Calculated properties

Within r2SCAN+rVV10, a Si atom (in H9NSi3; bonded to 4 H and N, and to N of the surface) of reacted trisilylamine (rearranged) on bare TiN(100) (coverage 0.86 per nm²) (remark: other products may be lower) is found to have a shortest bond length Si-H of 1.51 Å, a longest bond length Si-H of 1.66 Å, a bond length Si-N of 1.96 Å, a bond length Si-N (to the surface) of 1.89 Å and a height above the adsorbate-free surface's top heavy atom of 1.9 Å.

gaseous Se(OH)(OiPr) (name: hydroxo(isopropoxo)selenium) was studied in B2GP-PLYP-D3(BJ)//ωB97X-D3(BJ) (remark: not checked against measurements; the ion is at best metastable), where its adiabatic ionization energy equals 8.14 eV.

missing O atom near the interface of amorphous Al2O3 with amorphous InGaZn4O7 (site with 1 Ga and 3 Zn neighbors in amorphous InGaZn4O7, 5.0 Å away from interface 1) was studied in HISS (remark: one site in one model; includes a wider rearrangement of the stack; a lower structure may be missing; the same calculation in HSE06 missed its lab check), where its effective correlation energy U (charge +1) equals -1.45 eV.

Within PBEsol, YRh3C (Pm-3m, No. 221) (r2SCAN-optimized geometry) is found to have a ballistic conductance per area (across the (001) plane) of 0.109 ×10¹⁵ S/m², a ballistic conductance per area (across the (110) plane) of 0.0956 ×10¹⁵ S/m² and a ballistic conductance per area (across the (111) plane) of 0.0960 ×10¹⁵ S/m².

The (B_Si + F_i) complex in 4H-silicon carbide (most stable geometry for each charge state) was studied in HSE06 (remark: not checked against measurements), where its change in formation energy at a hydrostatic volume change of -1.5% (charge 0) equals 85 meV, its change in formation energy at a hydrostatic volume change of +1.5% (charge 0) equals -84 meV, its change in formation energy at -2% biaxial strain in the (001) plane (charge 0) equals -346 meV, its change in formation energy at +2% biaxial strain in the (001) plane (charge 0) equals 299 meV, its change in formation energy at -1% strain under uniaxial stress along [100] in the most favourable orientation (charge 0) equals -78 meV and its change in formation energy at +1% strain under uniaxial stress along [100] in the most favourable orientation (charge 0) equals 52 meV.

The point defect Mo_Hf in polar orthorhombic hafnia (Pca21, No. 29) was studied in r2SCAN (remark: the spin is unsure), where its unpaired electrons (charge +2) equals 0.0, its unpaired electrons (charge +1) equals 1, its unpaired electrons (charge 0) equals 2, its unpaired electrons (charge -1) equals 3, its unpaired electrons (charge -2) equals 2 and its unpaired electrons (charge -3) equals 1.

dissociation of adsorbed C2H2 into adsorbed CHC and an adsorbed H atom on Si-terminated IrSi(011) (axes b < a < c) was studied in harmonic transition-state theory on RPBE//rev-vdW-DF2, where its log10 of the forward rate constant in s⁻¹ (200 °C) equals 1.9, its log10 of the forward rate constant in s⁻¹ (300 °C) equals 4.0, its log10 of the forward rate constant in s⁻¹ (400 °C) equals 5.4, its log10 of the backward rate constant in s⁻¹ (300 °C, per site at unit coverages) equals 8.3 and its log10 of the reaction probability per collision from the gas (300 °C) equals -0.4.

La-substituted rutile TiO2 with interstitial lithium (8-f.u. supercell, 2 La_Ti, 2 Li_i) (lowest arrangement found, stress-free, space group Ima2, the ideal rutile cell's axes a ≤ b) was studied in PBEsol on r2SCAN+rVV10 geometries (remark: this method missed its lab check), where its optical permittivity along a equals 5.18, its optical permittivity along b equals 5.18 and its optical permittivity along c equals 5.31.

Within ωB97M-V/SMD//B3LYP-D4, the second transition state in the aqueous oxidation of the Ge-Ge bond of GeHF2-GeH3 (a cluster model of germanium) by HO2⁻ (3 further explicit waters, etchant at 1 mol/L, multistep oxidation; at this point: Ge-O forms, Ge-Ge breaks, O-O breaks and H transfer) (remark: probably too high, as this functional overestimates saddles with a long O-O bond) is found to have a Ge-Ge Wiberg bond order (bond to the leaving group) of 0.59, an intrinsic atomic orbital charge on the central Ge of 1.28 e and an intrinsic atomic orbital charge on the leaving Ge of 0.27 e.

*SiIN(CH3)2 → *SiN(CH3)2 + *I on t-MoSi2(112) (tetragonal phase, Si-terminated) was studied in harmonic transition-state theory on RPBE//rev-vdW-DF2, where its log10 of the forward rate constant in s⁻¹ (200 °C) equals 11.3, its log10 of the forward rate constant in s⁻¹ (300 °C) equals 11.5, its log10 of the forward rate constant in s⁻¹ (400 °C) equals 11.6 and its log10 of the backward rate constant in s⁻¹ (300 °C, per site at unit coverages) equals 8.9.

Within HSE06 on r2SCAN+rVV10 geometries, a bilayer of WSSe (Se-W-S from the bottom) on WSe2 in AbA CaC stacking (sites lettered from the bottom, anions in capitals, strained to a common lattice) (remark: not checked against measurements) is found to have a valence band maximum relative to the vacuum above (at Γ) of -6.038 eV, a share of the valence band maximum on layer 1 from the bottom of 22 %, a share of the valence band maximum on layer 2 from the bottom of 78 %, a conduction band minimum relative to the vacuum above (at K) of -4.185 eV, a share of the conduction band minimum on layer 1 from the bottom of 0.00 % and a share of the conduction band minimum on layer 2 from the bottom of 100 %.

The band of the Si-H stretch of SiH bonded to Cl and two Si (one mode per cell) at the reacting site before the step Cl* + H* → HCl(g) (with both atoms from the first of two neighbouring top atoms that aren't dimerised (SiH-Cl and GeH-H); each site atom also has an outer H) on Si(001)-(2×1) slab with the remaining surface sites passivated by hydrogen (2.4 nm² surface cell) was studied in rev-vdW-DF2, where its mean length of the stretching bonds equals 1.503 Å.

A Ga atom (bonded to 4 O; 3.49 Å from the defect) at an O vacancy (charge +2; the missing O was bonded to 1 In, 1 Ga and 1 Zn; nearest metals Zn at 2.1 Å, Ga at 2.7 Å, In at 2.9 Å, Zn at 3.4 Å and Ga at 3.5 Å) in amorphous In-Ga-Zn-O (In:Ga:Zn = 1:2:1) was studied in r2SCAN (remark: not checked against measurements; a learned potential made the glass; includes a lasting rearrangement of the glass; without the cell's charged background, about 0.2 eV higher per unit of positive charge; with the core hole its sign may differ), where its initial-state Ga 1s binding-energy shift (relative to its element's mean in the defect-free film) equals -0.01 eV and its initial-state Ga 1s binding-energy shift (relative to the same atom without the defect) equals -0.11 eV.

Within rev-vdW-DF2//r2SCAN+rVV10, the reaction CoCp2 → C10H9Co* + H* (by C-H scission; CoCp2 = bis(cyclopentadienyl)cobalt) at a full inhibitor layer of (dimethylamino)trimethylsilane (bound by SiMe3(NMe2) → SiC5H14N* + ½ H2; 2.0 per nm²) on bare Co(0001) (1.47 nm² cell) (remark: not checked against measurements; its electronic state is in doubt; the inhibitors move aside, over an unknown barrier) is found to have an activation barrier (from the adsorbed state) of 0.39 eV and a reaction energy (from the separated reactants to the adsorbed products) of -0.84 eV.

a pair of neutral Na and Sr atoms in vacuum (state: lowest found, energy reference: free atoms) was studied in scalar-relativistic ωB97M-V (remark: not checked against measurements), where its interaction energy (3 Å apart) equals 0.235 eV, its interaction energy (3.25 Å apart) equals 0.001 eV and its interaction energy (3.5 Å apart) equals -0.104 eV.

Tricarbonyl(2,3-dimethylbutadiene)ruthenium adsorbed on a full inhibitor layer of trimethoxy(propyl)silane (bound by Si(nPr)(OMe)3 + H* → SiC5H13O2* + CH4O; 2.8 per nm²), less one molecule per cell, on amorphous SiO2 with 4.1 OH per nm² (1.45 nm² cell) was studied in transition-state theory on ωB97M-V//r2SCAN+rVV10 (remark: not checked against measurements; one patch of a glass that a learned potential made; the slab has a lower form; with estimated vibrations), where its Arrhenius activation energy of molecular desorption (250 °C) equals 0.81 eV, its log10 of the rate constant of molecular desorption in s⁻¹ (150 °C) equals 8.7, its log10 of the rate constant of molecular desorption in s⁻¹ (250 °C) equals 10.6 and its log10 of the rate constant of molecular desorption in s⁻¹ (350 °C) equals 11.9.

An O atom (bonded to 1 In and 2 Ga at 1.91 to 2.09 Å) in amorphous In-Ga-Zn-O (In:Ga:Zn = 1:3:2) (pristine, quenched model 3) was studied in HSE06 on r2SCAN geometries (remark: such values missed their lab check; a learned potential made the glass), where its quadrupole coupling C_Q of ¹⁷O equals 5.25 MHz.

As-doped 2H-WSe2 (P63/mmc) with 2.08% of Se sites substituted (6.7×10²⁰ cm⁻³) (layered bulk, neutral dopants in a periodic supercell, undoped r2SCAN+rVV10 lattice parameters, without SOC) was studied in HSE06 on r2SCAN+rVV10 geometries (remark: this method missed its lab check), where its optical effective mass along c (undoped host with as many holes in rigid bands) equals 1.18 m_e and its optical effective mass perpendicular to c (undoped host with as many holes in rigid bands) equals 0.664 m_e.

Within HSE06+D3(BJ)//r2SCAN+rVV10, Al2 cluster on freestanding monolayer MoS2 with one in 16 top S atoms missing (lowest-energy structure found, unreacted with the surface) (remark: the same calculation in r2SCAN+rVV10 missed its lab check; each separated part has a vacancy of its own; the flat form isn't level) is found to have a binding energy per atom against isolated adatoms (positive if bound) of 0.03 eV and an energy to detach one atom as an isolated adatom of 0.06 eV.

The reaction O-[C2H5]* + MoCl5 → O-MoCl4* + [C2H5]Cl at a full inhibitor layer of iodoethane (bound by EtI + H* → C2H5* + HI; 4.5 per nm²) on amorphous Al2O3 with 7.2 OH per nm² (1.11 nm² cell) was studied in rev-vdW-DF2//r2SCAN+rVV10 (remark: not checked against measurements; from a constrained structure, not a true saddle; one patch of a glass that a learned potential made; the slab has a lower form), where its transition-state energy (relative to the separated reactants) equals 1.72 eV and its activation barrier (from the adsorbed state) equals 2.82 eV.

An O atom (bonded to 2 In and 1 Ga at 1.85 to 2.17 Å) in amorphous In-Ga-Zn-O (In:Ga:Zn = 3:2:1) (pristine, quenched model 2) was studied in r2SCAN with semicore states (remark: such values missed their lab check; a learned potential made the glass), where its quadrupole coupling C_Q of ¹⁷O equals 5.12 MHz.

the gas-phase reaction PtMe2(cod) + H2O → PtMe(OH)(cod) + CH4 (cod: 1,5-cyclooctadiene) was studied in r2SCAN-D4//PBE0-D3(BJ) (remark: not checked against measurements; the barrier from the reactants' complex may be much higher), where its activation enthalpy at 298 K (one step, from separated reactants) equals 110.6 kJ/mol.

Within a collision-limit estimate on ωB97M(2)//PBE0-D3(BJ) with Lindemann falloff, the gas-phase reaction CH3C(O)NCH2 → CH2NCO + CH3 (remark: not checked against measurements) is found to have a log10 of an upper bound on the rate constant in s⁻¹ (300 °C, in 100 Pa of N2) of -8.7.

Within r2SCAN+rVV10, a tetragonal P4mm PbTiO3(001) ferroelectric capacitor with Pt(001) electrodes under short-circuit boundary conditions (17 cation planes thick, ending in TiO2, fcc Pt strained to fit the film, abrupt single-domain model, with Sn in place of all the outermost cations at its top interface, polarized toward the top interface) (remark: not checked against measurements; carriers spilled into the film in r2SCAN+rVV10, so barriers and fields reflect a pinned band edge, not the interface) is found to have an out-of-plane electric field in the film (negative if it opposes the polarization) of 3.6 MV/cm.